a-InGaZnO (In:Ga:Zn = 1:4:1), O atom (neighbours Ga at 1.86 Å (which has 5 O), Ga at 1.93 Å (4 O), Ga at 1.99 Å (4 O), Zn at 2.38 Å (5 O); 2.2 Å from the defect) at an O vacancy holding one H (charge +1; as H on metal; the missing O was bonded to 3 Ga; nearest metals Ga at 1.8 Å, Ga at 2.0 Å, Ga at 2.2 Å, Ga at 3.1 Å and Zn at 3.1 Å) | DFT-r2SCAN (remark: such values missed their lab check; a learned potential made the glass) | nuclear quadrupole coupling constant C_Q of ¹⁷O: 5.34 MHz | η (EFG): 0.25
amorphous InGaZnO₄ generated with a cooling rate of 270 K/ps, O atom (bonded to 1 In, 1 Ga and 2 Zn at 1.90 to 2.18 Å), defect-free, melt-quenched sample 4 | HSE06 on r2SCAN geometries (remark: such values missed their lab check; a learned potential made the glass) | nuclear quadrupole coupling constant C_Q of ¹⁷O: -3.55 MHz
amorphous oxide of In and Ga in the atomic ratio 1:1, O atom (bonded to 1 In and 2 Ga at 1.85 to 2.23 Å), defect-free, melt-quenched sample 3 | LAK on r2SCAN geometries (remark: such values missed their lab check; a learned potential made the glass) | nuclear quadrupole coupling constant C_Q of ¹⁷O: 5.90 MHz
amorphous In-Ga-Zn oxide (In:Ga:Zn = 1:1:2), O atom (bonded to 1 Ga and 3 Zn; 3.93 Å from the defect) at an O vacancy (charge 0; the missing O was bonded to 2 In and 2 Zn; nearest metals Zn at 1.7 Å, In at 2.2 Å, In at 2.6 Å, Zn at 3.0 Å and Ga at 3.1 Å) | LAK on r2SCAN geometries (remark: such values missed their lab check; a learned potential made the glass) | nuclear quadrupole coupling constant C_Q of ¹⁷O: -1.79 MHz
amorphous oxide of In and Ga in the atomic ratio 1:2, O atom (bonded to 3 In and 1 Ga at 2.11 to 2.31 Å), defect-free, melt-quenched sample 2 | r2SCAN with semicore states (remark: such values missed their lab check; a learned potential made the glass) | nuclear quadrupole coupling constant C_Q of ¹⁷O: -2.27 MHz
a-InGaZnO (In:Ga:Zn = 4:1:1), O atom (bonded to 2 In and 1 Zn at 1.94 to 2.08 Å), defect-free, melt-quenched sample 2 | LAK on r2SCAN geometries (remark: such values missed their lab check; a learned potential made the glass) | nuclear quadrupole coupling constant C_Q of ¹⁷O: 4.66 MHz
amorphous oxide of In and Zn in the atomic ratio 1:1, O atom (of a hydroxyl; neighbours In at 2.19 Å (which has 5 O), In at 2.48 Å (6 O), In at 2.56 Å (6 O); H at 0.969 Å; 0.97 Å from the defect) at interstitial H (charge +1; as a hydroxyl; nearest metals Zn at 2.3 Å, Zn at 2.5 Å, In at 2.6 Å, Zn at 2.9 Å and In at 2.9 Å) | DFT-r2SCAN (remark: such values missed their lab check; a learned potential made the glass) | nuclear quadrupole coupling constant C_Q of ¹⁷O: -6.21 MHz | η (EFG): 0.56
a-InGaZnO (In:Ga:Zn = 10:1:1), O atom (bonded to 4 In at 2.09 to 2.32 Å), defect-free, melt-quenched sample 2 | LAK on r2SCAN geometries (remark: such values missed their lab check; a learned potential made the glass) | nuclear quadrupole coupling constant C_Q of ¹⁷O: 3.30 MHz
a-InGaZnO (In:Ga:Zn = 4:2:3), O atom (bonded to 3 In and 1 Zn at 2.09 to 2.35 Å), defect-free, melt-quenched sample 6 | LAK on r2SCAN geometries (remark: such values missed their lab check; a learned potential made the glass) | nuclear quadrupole coupling constant C_Q of ¹⁷O: -2.09 MHz
amorphous oxide of In and Zn in the atomic ratio 1:3, O atom (bonded to 1 In and 3 Zn; 3.83 Å from the defect) at interstitial H (charge -1; as a hydroxyl; nearest metals Zn at 2.2 Å, Zn at 2.4 Å, Zn at 2.4 Å, Zn at 2.4 Å and Zn at 2.4 Å) | HSE06 on r2SCAN geometries (remark: such values missed their lab check; a learned potential made the glass; it may ionize in a larger cell; metals trap two of the electrons, and in HSE06 such forms are almost never as stable as charge +1) | nuclear quadrupole coupling constant C_Q of ¹⁷O: -1.63 MHz
In₂O₃ (amorphous), O atom (bonded to 4 In; 3.53 Å from the defect) at an O vacancy (charge +2; the missing O was bonded to 4 In; nearest metals In at 1.9 Å, In at 2.3 Å, In at 2.6 Å, In at 2.8 Å and In at 3.0 Å) | DFT-r2SCAN (remark: such values missed their lab check; a learned potential made the glass) | nuclear quadrupole coupling constant C_Q of ¹⁷O: -2.03 MHz | η (EFG): 0.30
amorphous In-Ga-Zn oxide (In:Ga:Zn = 3:2:1), O atom (bonded to 2 In and 1 Ga; 2.94 Å from the defect) at an O vacancy (charge +2; the missing O was bonded to 2 In, 1 Ga and 1 Zn; nearest metals Zn at 2.5 Å, In at 2.8 Å, Ga at 2.8 Å, In at 3.3 Å and In at 3.5 Å) | LAK on r2SCAN geometries (remark: such values missed their lab check; a learned potential made the glass; includes a lasting rearrangement of the glass) | nuclear quadrupole coupling constant C_Q of ¹⁷O: 5.60 MHz